Computed values

HSE06 with spin-orbit coupling where it matters, over all directions predicts that Sb2SeS2 (space group No. 62) (carriers: electrons) has a CBM effective mass of 0.41 m₀. LDA gives pyrite-type copper ditelluride a G of 28 GPa and a tensile modulus of 75 GPa. G₀W₀@r2SCAN (with r2SCAN's spin-orbit coupling added) gives KBiP2S6 (space group P21) a computed lowest direct energy gap at the G0W0 level including spin–orbit interaction of 2.96 eV and a computed E_g,dir − E_g (G0W0+SOC) of 0.18 eV. GW (G₀W₀@r2SCAN) predicts that Bi3S4Cl (space group P21/m) (start: r²SCAN) has a computed bandgap energy of 2.3 eV. r2SCANh predicts that Hf2TiO6 (space group No. 29) has a cell volume per atom of 11 Å³/atom. PBEsol gives zinc-blende beryllium telluride a G of 41 GPa and a tensile modulus of 100 GPa. r2SCAN gives PtAlO4 (space group No. 109) a net magnetization of 0.2 μB/atom. Boltzmann equation in r2SCAN predicts that Zn3BeS4 (space group No. 215) (temperature: 300) has a mean κ_lat at T = 300 K obtained by solving the phonon Boltzmann equation with r2SCAN force constants of 18.13 W/mK, a smallest principal value of the lattice thermal conductivity tensor at 300 K calculated with the r²SCAN functional of 18.1 W/mK, a r2SCAN Boltzmann-transport lattice thermal conductivity anisotropy (highest/lowest direction) at 300 K of 1.00, a ⟨Γ/ω⟩ (phonon BTE, r2SCAN, 300 K) of 0.80 % and a ratio of coherence conductivity κ_c to total lattice thermal conductivity κ_L at 300 K (BTE with the r2SCAN functional) of 1.00 %.